crystal  space group  theory  remark  magnetization M [μB per atom]
TlNi₂Se₂  I4/mmm  DFT (r2SCAN)  -  0.00
Lu₂TeO₆  P2₁2₁2  DFT-PBE  -  0.00
YAu₆In  P4/mmm  DFT-PBE  -  0.00
Ti₃O  P6₃22  DFT (r2SCAN)  -  0.00
Li₇Mg₄Bi₅  I4̄  DFT (r2SCAN)  -  0.00
Hf2Co2In  Cmmm  DFT (r2SCAN)  -  0.00
Bi₂CoHfO₆  P2₁/c  r²SCAN+U  -  0.00
KNi2S3  P-3m1  r²SCAN+rVV10  -  0.00
CuMo₂Cl₇  P1̄  r²SCAN+rVV10  -  0.00
Sr₂CuCrO₃S  P4/nmm  DFT (r2SCAN)  -  0.00
ZrVMo  Imma  DFT-PBE  -  0.00
ordered KI₀.₇₅Cl₀.₂₅  Pm3̄m  DFT-PBE  -  0.00
LiSrN  P42/mmc  r²SCANh  -  0.00
TaSCl3  P2/c  r²SCAN+rVV10  -  0.00
BaAuBO₃  C2/m  DFT (r2SCAN)  -  0.00
TlMoCl₄  Cmcm  r²SCAN+U+rVV10  -  0.00
Li₃TaO₄  P2/c  DFT (r2SCAN)  -  0.00
RbSmO2  R-3m  DFT-PBE  4f moments left out  0.00
Na₃Mn₃BiP₂  C2/m  r²SCAN+rVV10  -  0.00
K₄TlI₅  I4/m  r²SCAN+rVV10  -  0.00
Al17Mo4S32  R3m  DFT (r2SCAN)  the magnetic order is undecided  0.02
Li9Mg7N8  F-43m  DFT (r2SCAN)  the magnetic order is undecided  0.04
La₂BiO₃Br₃  P2₁/m  DFT (r2SCAN)  -  0.00
Dy2ScS3  I4/mmm  DFT (r2SCAN)  4f moments left out  0.00
CrO₂(OH)  P1  DFT (r2SCAN)  -  0.00
UNb₄N₅  P6₃/mmc  DFT (r2SCAN)  the magnetic order is undecided  0.19
ordered K₀.₅Li₀.₅ZnP  P3̄m1  DFT (r2SCAN)  -  0.00
YCl₃  R3̄  r²SCAN+D4  -  0.00
Rb₂Pd₇As₄  R3̄m  DFT (r2SCAN)  -  0.00
SrPrCrO₄  I4mm  r²SCAN+U  4f moments left out  0.00
Ti₃FeB₅  Cmcm  DFT (r2SCAN)  the magnetic order is undecided  0.00
RhPtSi  Pnma  DFT (r2SCAN)  -  0.00